{"formula": "Bi2SeS2", "sg": "R-3m", "xc": "HSE06 + SOC", "mh* in the heaviest direction [m_0]": 0.85, "hole DOS effective mass [m_0]": 0.87, "effective DOS Nv (T = 300 K) [cm^-3]": 2e+19}
{"formula": "stannite Cu2HgSnSe4", "sg": "I-42m, #121", "xc": "HSE06 + SOC", "mh* in the heaviest direction [m_0]": 0.70, "hole DOS effective mass [m_0]": 0.88, "effective DOS Nv (T = 300 K) [cm^-3]": 2.1e+19}
{"formula": "Cu2GeTeSe2", "sg": "Imm2", "xc": "HSE06 + SOC", "mh* in the heaviest direction [m_0]": 1.6, "hole DOS effective mass [m_0]": 0.40, "effective DOS Nv (T = 300 K) [cm^-3]": 6.2e+18}
{"formula": "heideite (FeTi2S4)", "xc": "HSE06", "mh* in the heaviest direction [m_0]": 0.83, "hole DOS effective mass [m_0]": 0.89, "effective DOS Nv (T = 300 K) [cm^-3]": 2.1e+19}
{"formula": "Ag2CdSnTe2Se2", "sg": "Fmm2, #42", "xc": "HSE06 + SOC", "mh* in the heaviest direction [m_0]": 2.1, "hole DOS effective mass [m_0]": 0.35, "effective DOS Nv (T = 300 K) [cm^-3]": 5.2e+18}
{"formula": "bismuth copper oxytelluride", "sg": "P4/nmm, #129", "xc": "HSE06 + SOC", "mh* in the heaviest direction [m_0]": 0.94, "hole DOS effective mass [m_0]": 0.53, "effective DOS Nv (T = 300 K) [cm^-3]": 9.6e+18}
{"formula": "Hg3SeS2", "sg": "Cc, #9", "xc": "HSE06 + SOC", "mh* in the heaviest direction [m_0]": 0.91, "hole DOS effective mass [m_0]": 1.2, "effective DOS Nv (T = 300 K) [cm^-3]": 3.2e+19}
{"formula": "In6Se7", "sg": "P21/m", "xc": "HSE06", "mh* in the heaviest direction [m_0]": 0.69, "hole DOS effective mass [m_0]": 0.36, "effective DOS Nv (T = 300 K) [cm^-3]": 5.5e+18}
{"formula": "plumbic oxide", "sg": "Pnma, #62", "xc": "HSE06 + SOC", "mh* in the heaviest direction [m_0]": 6.8, "hole DOS effective mass [m_0]": 5.0, "effective DOS Nv (T = 300 K) [cm^-3]": 2.8e+20}